transition state of fluorine in-diffusion at the scandium-terminated ScSi(010) surface, axes c < a < b, the most weakly bound atom of an adsorbed layer of 10.3 F atoms/nm² (6 per cell), with the others left on the surface, between its most stable site on the surface and that up to 2.15 Å deep by rev-vdW-DF2 (remark: rough, as the saddle is mainly a motion of other atoms; the saddle leads to a state with another adatom moved) => F vibrational frequency (lower of two transverse modes, frozen lattice) 139 1/cm, wavenumber ν̃ of the higher of two localised F modes across the path in a static lattice 447 1/cm